First-principles data

Calculations on the Pd<sub>5</sub>Pb (0001) surface [P-3m1, no. 164] (slab: large) with RPBE yield an E<sub>ads</sub>(H) from RPBE of -0.49 eV, an E<sub>ads</sub>(S) from RPBE of -0.89 eV and a hydrogen adsorption energy minus sulfur adsorption energy calculated with the RPBE functional of 0.40 eV.
Calculations on the Tc<sub>3</sub>As<sub>7</sub> (211) surface [Im-3m, no. 229] with RPBE yield an E<sub>ads</sub>(H) from RPBE of 0.07 eV.
Calculations on the (100) surface of Ti3NbC4 [Pm-3m] with RPBE yield an E<sub>ads</sub>(H) from RPBE of -0.27 eV.
Calculations on the (010) surface of LuNiAg [Cmcm] with RPBE yield an E<sub>ads</sub>(H) from RPBE of 0.14 eV, an adsorption energy of CO calculated with the RPBE functional of -0.27 eV and a ΔE_H* − ΔE_CO* from RPBE of 0.41 eV.